Simulation summary

monoclinic CsBiO$_2$ [C2/c, No. 15] | HSE06 | volume per atom 25.3 A^3/atom
orthorhombic Cu$_2$HgGeTe$_2$S$_2$ [Fmm2, No. 42] | r2SCAN | magnetic moment 0.00 μ_B/atom
triclinic Zr$_8$SnSi$_7$ [P$\bar{1}$, No. 2] | r2SCAN | calculated band gap 0.00 eV
CeCu4Ga [Cmmm], (110) surface | r2SCAN | surface formation energy 1.34 J/m2
tetragonal Ta$_4$Nb$_4$Ru [I4/mmm, No. 139] | r2SCAN | formation energy from the elements -0.17 eV per atom
tetragonal Sr$_2$Fe$_2$OSe$_2$F$_2$ [I4/mmm, No. 139], Si$_{i}$ | r2SCAN | ΔV$_{rel}$(Si_i) 38.3 Å^3 | ΔM$_{tot}$ of the cell on adding one Si atom 0.00 μB
tetragonal La$_2$Cu$_4$Ge$_3$As [P4mm, No. 99] | r2SCAN | shear elastic modulus 54 GPa | E-modulus 137 GPa
Cd2Sn2As3P [C2] | G₀W₀@r2SCAN (with r2SCAN's spin-orbit coupling added) | calculated direct QP gap (G₀W₀+SOC) 0.35 eV | calculated G₀W₀+SOC gap difference E$_g$(direct) − E$_g$(fundamental) 0.00 eV